A surface Ru atom (bonded to H, 6 Al and 4 Ru, and to C of the adsorbate; level with the adsorbate-free surface's top heavy atom; one of 4 alike) beside intact adsorbed Ta(NMe2)5 on bare RuAl(110) (coverage 1.00 per nm²) was studied in r²SCAN ΔSCF on r²SCAN+rVV10 geometries (remark: its lab check passed, but had no case like this; at best metastable, as a reacted form is lower), where its binding energy offset of the ruthenium 3d5/2 photoemission peak from the substrate's own peak equals -0.04 eV, its initial-state contribution to the substrate-referenced ruthenium 3d5/2 binding-energy shift equals 0.06 eV and its final-state (screening) contribution to the Ru 3d5/2 binding energy shift from the substrate line equals -0.10 eV.
Within PBEsol ΔSCF on r²SCAN+rVV10 geometries, a Ru atom (in C5H5Ru; bonded to 5 C, and to 3 Si of the surface) of the adsorbed product of the step Si-H* + RuCp2 → Si-Ru(C5H5)* + CpH on Si(100)-(2×1), with one H on each dimer atom (coverage 0.85 per nm²) (remark: not checked against measurements; the product may have lower forms; less sure, as electrons probably drifted into a level that the hole pulls down; less sure for a transition metal in a compound) is found to have a core-level Ru 3d5/2 binding-energy shift (relative to Ru bonded to 10 C in gaseous RuCp2) of -1.07 eV.
A Ru atom (in a molecule with no bond to the surface; bonded to 10 C) of intact adsorbed (benzene)(1,3-cyclohexadiene)ruthenium on α-cristobalite SiO2(101) with 4.9 single silanols per nm² (coverage 0.61 per nm²) was studied in PBEsol ΔSCF on r²SCAN+rVV10 geometries (remark: not checked against measurements; less sure for a transition metal in a compound), where its core-level Ru 3d5/2 binding-energy shift (relative to Ru bonded to 10 C in gaseous Ru(C6H6)(chd)) equals 0.14 eV.
Within RPBE ΔSCF on r²SCAN+rVV10 geometries, a Ru atom (in C14H17Ru; bonded to 10 C) of the adsorbed product of the step Ru(EtCp)2 → C14H17Ru* + H* (Ru(EtCp)2 dissociates at a C-H bond of an ethyl's CH3) on bare Ru(0001) (coverage 0.99 per nm²) (remark: not checked against measurements; the product may have lower forms; a charge-transfer final state, so the main line may lie higher; less sure for a transition metal in a compound) is found to have a core-level Ru 3d5/2 binding-energy shift (relative to Ru bonded to 10 C in gaseous Ru(EtCp)2, after adding the adsorbate-free surface's work function) of -0.18 eV.
A Ru atom (bonded to 6 C, and to 4 Mo of the surface) of intact adsorbed Ru(EtCp)2 on clean (110) surface of molybdenum (coverage 0.89 × 10¹⁴ cm⁻²) was studied in r²SCAN ΔSCF on r²SCAN+rVV10 geometries (remark: not checked against measurements; partly dissociated, with a bond stretched by over 18%; less sure for a transition metal in a compound), where its core-level Ru 3d5/2 binding-energy shift (relative to Ru bonded to 10 C in gaseous Ru(EtCp)2, after adding the adsorbate-free surface's work function) equals -1.21 eV, its initial-state part of the Ru 3d5/2 shift (relative to Ru bonded to 10 C in gaseous Ru(EtCp)2, after adding the adsorbate-free surface's work function) equals 1.56 eV and its final-state (screening) part of the Ru 3d5/2 shift (relative to Ru bonded to 10 C in gaseous Ru(EtCp)2, after adding the adsorbate-free surface's work function) equals -2.77 eV.
A Ru atom (in C10H9Ru; bonded to 10 C) of reacted RuCp2 (split into C10H9Ru (on Co) and H (on Co)) on clean (0001) surface of cobalt (coverage 1.19 × 10¹⁴ cm⁻²) was studied in r²SCAN ΔSCF on r²SCAN+rVV10 geometries (remark: not checked against measurements; other products may be lower; less sure for a transition metal in a compound), where its core-level Ru 3d5/2 binding-energy shift (relative to Ru bonded to 10 C in gaseous RuCp2, after adding the adsorbate-free surface's work function) equals -0.23 eV, its initial-state part of the Ru 3d5/2 shift (relative to Ru bonded to 10 C in gaseous RuCp2, after adding the adsorbate-free surface's work function) equals 1.93 eV and its final-state (screening) part of the Ru 3d5/2 shift (relative to Ru bonded to 10 C in gaseous RuCp2, after adding the adsorbate-free surface's work function) equals -2.16 eV.
Within RPBE ΔSCF on r²SCAN+rVV10 geometries, a Ru atom (in C8H10O2Ru; bonded to 6 C, and to Ti of the surface) of the adsorbed product of the step Ru(dmbd)(CO)3 → Ru(dmbd)(CO)2* + CO* (dmbd = 2,3-dimethylbutadiene) on bare TiN(100) surface (coverage 0.86 × 10¹⁴ cm⁻²) (remark: not checked against measurements; the product may have lower forms; less sure for a transition metal in a compound) is found to have a core-level Ru 3d5/2 binding-energy shift (relative to Ru bonded to 7 C in gaseous Ru(dmbd)(CO)3, after adding the adsorbate-free surface's work function) of -4.14 eV.
A Ru atom (bonded to 4 O, and to Si of the surface) of intact adsorbed RuO4 on pristine C54 TiSi₂(001) (coverage 0.64 × 10¹⁴ cm⁻²) was studied in RPBE ΔSCF on r²SCAN+rVV10 geometries (remark: not checked against measurements; the thin slab distorts; the surface is metastable, as it has a lower form; partly dissociated, with a bond stretched by over 18%; at best metastable, as a reacted form is lower; a bond of the surface opens; less sure for a transition metal in a compound), where its Ru 3d5/2 binding energy shift relative to Ru bonded to 4 O in gas-phase RuO₄, with the work function of the adsorbate-free surface added equals -11.42 eV.